DFT results

[revPBE0] Lu2Zr2Se7 (space group Fd-3m): calculated smallest direct gap = 1.530 eV
[HSE06 hybrid DFT] wurtzite GaN (space group P63mc), +3% biaxial strain in the (11-20) plane: calculated smallest direct gap = 2.636 eV; vs experimental value: unstrained GaN (hexagonal, P63mc): band gap 3.4 eV
[r2SCAN+rVV10] chalcopyrite ZnSiAs2, at 0.5 GPa: calculated smallest direct gap = 1.368 eV; vs experimental value: ZnSiAs2 (chalcopyrite, I-42d) at ambient pressure: smallest direct gap 2.12 eV (300 K, A transition, pseudodirect material)
[mBJ] tetragonal ordered Cd0.5Mg0.5S0.5Se0.5 (space group P-4m2, #115): calculated smallest direct gap = 3.025 eV
[HSE06 hybrid DFT] tetragonal ordered SrSe0.75Te0.25 (space group I4/mmm, #139): calculated smallest direct gap = 2.891 eV
[HSE06 hybrid DFT] rhombohedral Rb3MoO3F3 (space group R3, #146): calculated smallest direct gap = 5.569 eV
[r2SCAN+D3(BJ)] monoclinic Na2Hf2O5 (space group C2/m, #12), +1.5% uniaxial strain along [100], other dimensions held: calculated smallest direct gap = 4.077 eV
[DD-r2SCANH] trigonal K3LuBi2O8 (space group P-3m1, #164): calculated smallest direct gap = 4.195 eV